Calculated properties

compound	space group	case	method	remark	result
Ti2GaC MAX phase	P63/mmc	(11-20) surface, 6.1 Å film	AM05	doubtful: it includes the strain energy of another functional's geometry	E_surf 2.6 J m⁻²
BiInMg2	P4/mmm, #123	tin-on-bismuth substitution (Sn_Bi), 1 in every 8 substituted	PBEsol	-	substitution energy E_sub 0.0 eV
Pt3Mn	P6_3/mmc, #194	(0001) surface plane, 6.8 Å thick film	r²SCAN	-	magnetic moment 1.2 Bohr magnetons per atom
IrTiO4	I4_1md, #109	(110) surface plane, 6.9 Å thick film	PBEsol	-	E_surf 1.5 J m⁻²
InCuPd4	C2/m, #12	neutral vacancy on the palladium sublattice (V_Pd) (next to 3 Cu, 2 In and 7 Pd), relative to the pure elements, supercell of 36 atoms	r²SCAN	-	energy of formation 1.2 eV
Al2PAs	P1, #1	neutral vacancy on the phosphorus sublattice (V_P) (site 3 of 4), periodic cell with 32 atoms	r²SCAN	doubtful: the moment doesn't fit the electron count, so bands are partly filled on this k-mesh	total spin moment per cell 0.779 Bohr magnetons; maximum local spin moment 0.060 Bohr magnetons
ZrTe2	C2/m, #12	(010) surface plane, 5.8 Å thick film	vdW-DF3-opt1	-	vacuum work function 4.7 eV
AlPt2Hf2Sb	I-42d, #122	-	PET-OMat-S (machine-learned potential)	-	V/N 21 Å3/atom
YBa3Sb3	C2/c, #15	hafnium-on-yttrium substitution (Hf_Y), 1 in every 4 substituted	PBEsol	-	calculated energy gap between occupied and unoccupied states 0.000 eV
Al6PAs5	P-4m2	-	LDA	-	calculated largest energy gap near the Fermi level 1.273 eV; calculated energy gap between occupied and unoccupied states 1.273 eV
ScRbO2	I-42d, #122	(110) surface plane, 6.3 Å thick film	HSE06	-	calculated minimum direct band gap 3.816 eV
Ga2Ti2Y	I4/mmm, #139	(100) surface plane, 4.0 Å thick film	r²SCAN	-	E_surf 1.6 J m⁻²
V2O3F3	P1, #1	tungsten-on-vanadium substitution (W_V) (site 1 of 4), 1 in every 12 substituted	r²SCAN	-	unit cell dimension a 5.134 angstrom; unit-cell parameter b 5.286 angstrom; c-axis lattice parameter 8.931 angstrom; change in cell volume per atom -0.284 %
Ba4SiGe	R-3m, #166	(11-20) surface plane, 5.5 Å thick film	PBEsol	-	EA 2.1 eV
ReRb2Br6	Fm-3m, #225	(110) surface plane, 11.1 Å thick film	HSE06	not the ground state	maximum local spin moment 2.268 Bohr magnetons
Au2Pd8Te	C2/m, #12	(100) surface plane, 20.6 Å thick film	r²SCAN	-	E_surf 1.6 J m⁻²